Computed values

When Ca3In2O6 (C2, #5) is calculated with DFT-r2SCAN, the net magnetic moment μ is 0.0 μ_B/atom. When RhCu4Zn (Cmmm, #65) is calculated with DFT-PBE, the net magnetic moment μ is 0.0 μ_B/atom. When Si: the Si(001) surface with 1 Br, 1 Cl, 1 Si and 1 H added, structure 4c6431 is calculated with PBEsol, the energy difference ΔE with respect to the starting configuration is 0.59 eV. We ran DFT-PBE on the (001) surface of ThNi (Pnma) (no spin) and found that its electron work function is 3.2 eV.